Simulation summary

## Ti<sub>2</sub>CN (space group I4<sub>1</sub>/amd), F bound to the N vacancy, F at a site neighboring 6 Ti
DFT (r2SCAN) results
remark: not checked against measurements; the lowest interstitial has a host atom off its site, which may take a high barrier to reach; in the undisturbed crystal it would dissolve less, bind to vacancies much more strongly and perhaps move faster
binding energy of interstitial F to the vacancy (positive if they attract, without zero-point energy): 5.13 eV
binding energy of interstitial F to the vacancy (positive if they attract, with zero-point energy): 5.14 eV

## IrSi (space group Pnma), F bound to the Ir vacancy, F coordination: 1 Si + 1 Ir
RPBE on rescaled r²SCAN geometries results
remark: not checked against measurements
binding energy of interstitial F to the vacancy (positive if they attract, without zero-point energy): 2.30 eV
binding energy of interstitial F to the vacancy (positive if they attract, with zero-point energy from r2SCAN): 2.29 eV